| formula | symmetry | method | result |
|---|---|---|---|
| rhombohedral Mg2IrZnO6 | #146 | r²SCAN | a-axis length 5.131 Å; lattice parameter c 13.75 Å; mass density 6.392 g/cm^3; mean NN distance 1.964 Å |
| trigonal Hf2Zr2SSe7 | #156 | r²SCAN+rVV10 | a-axis length 3.754 Å; lattice parameter c 24.63 Å; mass density 6.208 g/cm^3; mean NN distance 2.658 Å; shortest center-to-vertex distance in the Hf coordination polyhedron 2.554 Å; longest Hf–X distance (X = first-shell neighbor) 2.680 Å |